Task: estimate the r²SCAN result for Al2Ga2N2PSb [Amm2].
Answer: unit-cell edge length a 3.532 Å, cell length b 7.213 Å, c lattice constant 10.44 Å, mass per unit volume 4.674 g/cc, average nearest-neighbor distance 2.098 Å and mean Ga–neighbor distance (2 nearest neighbors) 2.062 Å

Q: What does GGA-PBEsol give for substitutional Au on the Cu site (Au_Cu) in CuAl2O4 [I41/amd] (substituted fraction x = 1/4)?
A: The unit-cell edge length a is 5.770 Å, the c lattice constant is 8.183 Å, the average distance from the impurity site to the 4 nearest atoms is 2.096 Å and the ΔV_atom/V_atom is 3.140 %.

Q: What does r²SCAN give for Ba2SrAg [R3m]?
A: The unit-cell edge length a is 4.622 Å, the c lattice constant is 34.33 Å, the mass per unit volume is 3.688 g/cc, the average nearest-neighbor distance is 3.578 Å and the shortest interatomic distance is 3.211 Å.

Task: estimate the r²SCAN result for GeSi11 [Fmm2].
Answer: unit-cell edge length a 3.857 Å, cell length b 9.425 Å and c lattice constant 28.37 Å

Q: What does r²SCAN give for SrAgBi [F-43m]?
A: The unit-cell edge length a is 7.158 Å, the mass per unit volume is 7.326 g/cc, the average nearest-neighbor distance is 3.099 Å and the shortest interatomic distance is 3.099 Å.

Task: estimate the r²SCAN result for In3Al2NP4 [Cm].
Answer: unit-cell edge length a 6.799 Å, cell length b 3.925 Å and c lattice constant 16.16 Å

Q: What does r²SCAN give for Sn substituting for Zn (next to 4 Mg and 8 Pt) in MgPt4Zn3 [I4/mmm] (1 in 15)?
A: The unit-cell edge length a is 4.066 Å, the c lattice constant is 14.16 Å, the average distance from the impurity site to the 12 nearest atoms is 2.822 Å and the ΔV_atom/V_atom is 1.378 %.

Task: estimate the r²SCAN result for YSc4Hf [Amm2].
Answer: unit-cell edge length a 5.218 Å, cell length b 3.328 Å and c lattice constant 17.64 Å

Task: estimate the r²SCAN result for L21 TiMn2Al (remark: doubtful).
Answer: unit-cell edge length a 5.988 Å

Q: What does GGA-PBEsol give for KYIn2Cl6 [R3]?
A: The unit-cell edge length a is 7.650 Å and the c lattice constant is 18.98 Å.

Task: estimate the r²SCAN result for substitutional Nb on the Ti site (Nb_Ti) in ilmenite NiTiO3 [R-3] (substituted fraction x = 1/8) (remark: not the ground state).
Answer: unit-cell edge length a 5.043 Å, c lattice constant 13.79 Å, average distance from the impurity site to the 6 nearest atoms 2.010 Å and ΔV_atom/V_atom 1.203 %

Task: estimate the r²SCAN result for substitutional Ru on the Sn site (Ru_Sn) in Cu3Au-type Pt3Sn (substituted fraction x = 1/8).
Answer: unit-cell edge length a 4.016 Å, average distance from the impurity site to the 12 nearest atoms 2.805 Å and ΔV_atom/V_atom -0.670 %

Task: estimate the r²SCAN result for BaMnS2O8 [R-3].
Answer: unit-cell edge length a 4.953 Å and c lattice constant 22.20 Å

Q: What does r²SCAN give for HfZr2V2N5 [R-3m] (remark: not the ground state; doubtful)?
A: The unit-cell edge length a is 3.145 Å and the c lattice constant is 37.27 Å.

Q: What does r²SCAN give for Au4Cu3In [C2/m]?
A: The unit-cell edge length a is 5.950 Å, the cell length b is 5.950 Å and the c lattice constant is 7.703 Å.

Q: What does rVV10 give for 1T-VS2 [P-3m1]?
A: The unit-cell edge length a is 3.245 Å and the c lattice constant is 5.817 Å.
Experimentally, VS2 (P-3m1) has a = 3.29, c = 5.66 Å (octahedral, metal-rich sample).